At the HSE06 on r2SCAN geometries level, an O atom (bonded to 2 In and 1 Zn; 3.96 Å from the defect) at interstitial H (charge +1; as a hydroxyl; nearest metals Zn at 2.4 Å, Ga at 2.5 Å, In at 2.7 Å, Zn at 2.8 Å and Ga at 3.1 Å) in amorphous In-Ga-Zn-O (In:Ga:Zn = 2:1:1) (remark: such values missed their lab check; a learned potential made the glass; the sign means little, as η is near 1) shows a NQCC C_Q for ¹⁷O of -2.90 MHz.

At the HSE06 on r2SCAN geometries level, an O atom (bonded to 1 Ga and 3 Zn; 3.69 Å from the defect) at interstitial H (charge -1; as a hydroxyl; nearest metals Zn at 2.4 Å, Zn at 2.4 Å, Zn at 2.5 Å, Zn at 2.5 Å and Ga at 2.6 Å) in amorphous InGaZnO4 of low density (4.75 g/cm³) (remark: such values missed their lab check; a learned potential made the glass; it may ionize in a larger cell; metals trap two of the electrons, and in HSE06 such forms are almost never as stable as charge +1) shows a NQCC C_Q for ¹⁷O of 2.02 MHz.

At the r2SCAN with semicore states level, an O atom (bonded to 1 In, 1 Ga and 2 Zn at 1.85 to 2.63 Å) in amorphous In-Ga-Zn-O (In:Ga:Zn = 1:3:6) (defect-free, quenched sample 2) (remark: such values missed their lab check; a learned potential made the glass) shows a NQCC C_Q for ¹⁷O of 2.86 MHz.

At the LAK on r2SCAN geometries level, an O atom (bonded to 3 In and 1 Ga; 3.53 Å from the defect) at an O vacancy (charge 0; the missing O was bonded to 3 In and 1 Ga; nearest metals Ga at 1.6 Å, In at 1.9 Å, In at 2.4 Å, In at 2.5 Å and In at 3.7 Å) in amorphous indium gallium oxide with an atomic In:Ga ratio of 3:1 (remark: such values missed their lab check; a learned potential made the glass) shows a NQCC C_Q for ¹⁷O of 1.94 MHz.